Computed values

Within r²SCAN+rVV10, the etch step (*O)2Si(OH)2 + H2O(g) + H2O(g) → (*O)Si(OH)3 + *OH + H2O(g) (H2O breaking the Si-O back bond, with a second H2O as the proton's relay) on (0001) face of alpha-quartz SiO₂ bearing 9.7 geminal silanols per square nanometer (1.44 nm² cell) is found to have a HOMO level of the slab before the etch step (E_vac = 0) of -8.38 eV, a lowest unoccupied level of the slab relative to the vacuum level before reaction of -1.92 eV, a highest occupied energy level of the slab relative to vacuum after the reaction step and removal of any gaseous product of -8.22 eV and an E_LUMO − E_vac of the slab (after the step, any gaseous product desorbed) of -1.87 eV.

Si(111), with one H on each top Si atom, after replacing 0.9 H per nm² by I (1.15 nm² cell) was studied in r²SCAN+rVV10 (remark: this method missed its lab check on level shifts), where its E_VBM − E_vac of the slab equals -5.09 eV and its LUMO level of the slab relative to vacuum equals -3.81 eV.